{"formula": "Zr2RuO6", "sg": "P42/mnm", "xc": "r2SCAN", "density [g cm⁻³]": 5.75, "energy relative to competing phases [meV/atom]": 135, "atomization energy per atom [eV atom⁻¹]": 6.62}